## MgCdZnO₃ (P3m1)
SevenNet-0 (machine-learned potential) results
heat of formation: -1.7 eV atom⁻¹

## Ga₈TeSe₃S₄, two-dimensional structure
DFT-LDA results
remark: doubtful: it includes the strain energy of another functional's geometry
heat of formation: -0.6 eV atom⁻¹